Calculations on tetragonal Ir2Ba2BBr2 (No. 139) with r²SCAN+rVV10 (remark: the magnetic order is undecided) yield a magnetic moment of 0.0 μB per atom.

Calculations on ErRh3B2 (P6/mmm) with r²SCAN (remark: 4f moments left out) yield a magnetic moment of 0.0 μB per atom.

Calculations on tetragonal PtBaSi3 (No. 107) with GGA-PBE yield a magnetic moment of 0.0 μB per atom.

Calculations on hexagonal Al3Os (No. 194) with GGA-PBE yield a magnetic moment of 0.0 μB per atom.